Calculated properties

Formula  Symmetry  Case  Theory  Remark  Result
MnFe5Co  Cm  +0.5% biaxial strain in the (100) plane  PBE  -  DOS near EF (about ±0.2 eV) 0.952 states/eV per atom; degree of spin polarisation around EF 41.28 %; maximum site-projected spin moment 2.451 Bohr magnetons; strain energy per atom 0.781 meV atom⁻¹; average in-plane stress (tensile positive) 1.894 GPa
rock-salt HgTe  -  -  PBE  -  DOS near EF (about ±0.2 eV) 0.635 states/eV per atom; average Fermi velocity 7.567 10⁵ m/s; relative energy E_rel (reference: P3221 structure) 92.59 meV atom⁻¹
tetragonal Ge3C  P-4m2  uniaxially strained by -2% along [100]  PBE  -  DOS near EF (about ±0.2 eV) 0.148 states/eV per atom; strain energy per atom 2.640 meV atom⁻¹; uniaxial stress (+ tensile, − compressive) -2.255 GPa
rhombohedral Zr4C3N  R-3m  -  WC  -  DOS near EF (about ±0.2 eV) 0.171 states/eV per atom
trigonal PtSeS  P3m1  +3% (0001) biaxial strain  rev-vdW-DF2  -  DOS near EF (about ±0.2 eV) 0.251 states/eV per atom; strain energy per atom 19.61 meV atom⁻¹; average in-plane stress (tensile positive) 5.310 GPa
tetragonal InH2F  P4/mmm  +1.5% [001] uniaxial strain, lateral dimensions fixed  LDA  -  DOS near EF (about ±0.2 eV) 0.071 states/eV per atom; strain energy per atom 2.606 meV atom⁻¹; uniaxial stress (+ tensile, − compressive) 3.557 GPa
tetragonal NbCo2Pt  P4/mmm  lattice parameters set to NbCo2Ni values  r2SCAN+rVV10  -  DOS near EF (about ±0.2 eV) 0.284 states/eV per atom; average Fermi velocity 4.209 10⁵ m/s; degree of spin polarisation around EF -63.80 %; maximum site-projected spin moment 0.649 Bohr magnetons
monoclinic Ti2PtPdSi4  Pm  uniaxially strained by -2% along [010]  PBE  -  DOS near EF (about ±0.2 eV) 0.436 states/eV per atom; strain energy per atom 1.178 meV atom⁻¹; uniaxial stress (+ tensile, − compressive) -1.186 GPa
cubic ZrMn2  Fd-3m  lattice parameters set to ZrV2 values  revPBE  -  DOS near EF (about ±0.2 eV) 1.129 states/eV per atom; degree of spin polarisation around EF 54.81 %; maximum site-projected spin moment 1.547 Bohr magnetons
rhombohedral PbGeAs2  R3m  lattice parameters set to PbSiAs2 values  r2SCAN+D3(BJ)  -  DOS near EF (about ±0.2 eV) 0.135 states/eV per atom
Ir2PtPdSi4  Pm  on the lattice of Ir2PtCoSi4  r2SCAN  -  DOS near EF (about ±0.2 eV) 0.203 states/eV per atom
rhombohedral Eu2STe  R-3m  -  SCAN  doubtful  DOS near EF (about ±0.2 eV) 0.500 states/eV per atom; degree of spin polarisation around EF 90.83 %
orthorhombic PdNiGeSi  Pmn21  -3% (001) biaxial strain  rev-vdW-DF2  -  DOS near EF (about ±0.2 eV) 0.306 states/eV per atom
trigonal Hf2NbN3  P-3m1  -  PBEsol  -  DOS near EF (about ±0.2 eV) 0.315 states/eV per atom
rhombohedral RuCo3Si4  R3  uniaxially strained by -0.5% along [1-100]  PBEsol  -  DOS near EF (about ±0.2 eV) 0.600 states/eV per atom; degree of spin polarisation around EF -36.20 %; maximum site-projected spin moment 0.249 Bohr magnetons; strain energy per atom 0.250 meV atom⁻¹; uniaxial stress (+ tensile, − compressive) -1.459 GPa
HfN  F-43m  -  r2SCAN+rVV10  -  DOS near EF (about ±0.2 eV) 0.292 states/eV per atom; average Fermi velocity 7.963 10⁵ m/s